First-principles data

At the PBEsol level, CaTiPbO5 [P-1] shows a calculated electronic band gap of 1.23 eV.

At the HISS level, rhombohedral Pd2NiAu(10-10) [R-3m] (4.0 Å film) shows a calculated electronic band gap of 0.00 eV.

At the HSE06 level, rhombohedral Zr3NbS8 [R-3m] shows a density of states N(E) averaged over approximately EF ± 0.4 eV of 0.308 states/eV per atom.

According to r2SCAN+rVV10, a neutral Mn interstitial (Mn_i) in rhombohedral CoMnO3 [R-3] (40-atom cell) has a total magnetic moment per cell of 5 μB and a maximum spin magnetic moment on a single atom of 3.476 μB.

At the PBEsol level, Er substituting for Ti in Ba2TiO4 [P21/c] (1 in 4) shows a lattice constant a of 6.079 angstrom, a unit cell dimension b of 7.570 angstrom, a length of lattice vector c of 12.12 angstrom, an average nearest-neighbor distance at the 4-coordinate dopant site of 2.071 angstrom and a volume change per atom of 0.840 %.

At the WC level, tetragonal Ta2NbGa2(100) [P4/mbm] (6.8 Å film) (remark: doubtful: it includes the strain energy of another functional's geometry) shows a γ_surf of 2.90 J m⁻².

According to optB88-vdW, tetragonal Ta2Se [P4/nmm] has a density of states N(E) averaged over approximately EF ± 0.4 eV of 0.614 states/eV per atom.

At the r²SCAN level, Y4Ir7Ge6 [Im-3m] shows a ΔHf of -0.95 eV/atom.

At the PBEsol level, a neutral missing Pb atom (VPb) (site 2 of 5) in monoclinic Pb5Sn3SeTe7 [Cm] (48-atom cell, from the pure elements) shows a formation energy E_f of 1.55 eV.

According to PBEsol, a neutral Rb vacancy in RbK2Bi [Fm-3m] (32-atom cell, from the pure elements) (remark: doubtful) has a formation energy E_f of 0.61 eV.

According to BEEF-vdW, cubic Fe7InC2 [Fm-3m] has a magnetic moment per atom of 1.50 μ_B/atom.

According to r²SCAN, the (100) surface of Nb3Ru4Cu [I4/mmm] (6.6 Å film) has an average nearest-neighbour interatomic distance of 2.585 angstrom, a z_max − z_min of the slab's atomic positions of 4.549 angstrom and a minimum interatomic distance of 2.522 angstrom.

At the HSE06 level, a neutral missing S atom (VS) (3-fold site) in a sheet of Sb2STe2 (40-atom cell, from the pure elements) (remark: doubtful: the cells may differ in a second way, such as a distortion that only some of them made, so their differences needn't come from the stated change) shows a formation energy E_f of 0.92 eV.

At the M06-2X level, Ru on the S site (RuS) (site 8 of 8) in monoclinic AsS2 [P21] (1 in 16) shows a total magnetic moment per cell of 2 μB and a maximum spin magnetic moment on a single atom of 0.943 μB.

At the r²SCAN level, Ba2ZnNAs [P21/m] shows a reciprocal of the direction-averaged inverse hole effective mass of 0.316 m0.

According to r²SCAN, the (100) surface of Ti2ZnSn [I4/mmm] (6.0 Å film) has a calculated electronic band gap of 0.00 eV.

According to r²SCAN, Sc on the Zr site (ScZr) in orthorhombic Zr2Ni2GaSb [Fdd2] (1 in 8) has a lattice constant a of 8.505 angstrom, a unit cell dimension b of 8.481 angstrom, a length of lattice vector c of 12.00 angstrom, an average nearest-neighbor distance at the 10-coordinate dopant site of 2.844 angstrom and a volume change per atom of 0.191 %.

At the PBEsol level, hexagonal Gd2O3(0001) [P-3m1] (11.7 Å film) shows a γ_surf of 0.86 J m⁻².

According to r2SCAN+D3(BJ), a two-dimensional structure of triclinic CdAlCl4 [P-1] (1 layer) has an average electron effective mass of 1.11 m0.

At the r²SCAN level, tetragonal Ir8Cu(110) [I4/mmm] (11.4 Å film) shows an average nearest-neighbour interatomic distance of 2.635 angstrom, a z_max − z_min of the slab's atomic positions of 9.374 angstrom and a minimum interatomic distance of 2.613 angstrom.

At the r²SCAN level, a neutral Ti vacancy in HfTiFe2Ir2Ga2 [P-4m2] (32-atom cell, from the pure elements) (remark: doubtful) shows a formation energy E_f of 2.76 eV.

According to HSE06, orthorhombic KCO2H [Cmcm] has a calculated direct band gap of 6.217 eV.

According to r²SCAN, tetragonal MgPd3Au12 [P4/mmm] has a density of states N(E) averaged over approximately EF ± 0.4 eV of 0.300 states/eV per atom.

According to r²SCAN, Ga3AlAs2Sb2 [C2] has a lattice constant a of 13.16 angstrom, a unit cell dimension b of 5.917 angstrom and a length of lattice vector c of 5.915 angstrom.

According to PET-MAD-S 1.6 (machine-learned potential), Br on the Te site (BrTe) in tetragonal Ba2AuTe2F2 [P-4m2] (1 in 8) has a substitutional energy of -2.02 eV.

According to HSE06, orthorhombic YScIr(001) [Pnma] (8.6 Å film) (remark: doubtful: it includes the strain energy of another functional's geometry) has a γ_surf of 1.17 J m⁻².

At the HSE06 level, Ge on the O site (GeO) (1-fold site) in macedonite (PbTiO3) (1 in 18) shows a lattice constant a of 3.805 angstrom, a length of lattice vector c of 5.057 angstrom, a ⟨dNN⟩ at the dopant site of 2.437 angstrom and a volume change per atom of 7.878 %.

At the TM level, Cd on the Tl site (CdTl) in orthorhombic TlO4Br [Pnma] (1 in 4) (remark: doubtful) shows a total magnetic moment per cell of 0.331 μB and a maximum spin magnetic moment on a single atom of 0.066 μB.

At the r²SCAN level, a neutral Ir-on-Cu antisite in IrCuAl2 [Fm-3m] (32-atom cell) shows an average outward relaxation of the first-neighbor shell around the defect of 0.014 angstrom and a maximum displacement of a host atom from its unrelaxed position of 0.029 angstrom.

At the PBEsol level, monoclinic CoAu5Sn2 [Pm] shows a D_calc of 14.48 g/cm3, an average nearest-neighbour interatomic distance of 2.657 angstrom and an average distance from Sn to its 12 nearest neighbors of 3.077 angstrom.

At the LDA level, a two-dimensional structure of monoclinic Bi2Sb2S3Te3 [P2/m] (3 layers) shows an E_vac − E_CBM of 4.96 eV.

According to r2SCAN+rVV10, a neutral Tl interstitial (Tl_i) in pseudo-hollandite TlCr5Se8 (28-atom cell, from the pure elements) (remark: doubtful: it includes the strain energy of another functional's geometry) has a formation energy E_f of 0.78 eV.